| Crystal | Symmetry | Case | Method | Remark | ²⁷Al Fermi contact coupling A_iso [MHz] | ²⁷Al anisotropic hyperfine constant b (A∥ = a + 2b) [MHz] |
|---|---|---|---|---|---|---|
| wurtzite AlN | P63mc | Ge on Al's site next to Ti on Al's site, charge +1, spin 1/2, about Cs symmetry, nucleus: Al with 4 N at 1.88 to 1.91 Å, 3.02 Å from the atom with the most spin | DD-PBE0 on HSE06 geometries | the isotropic part lacks core polarization | 21.3 | 0.93 |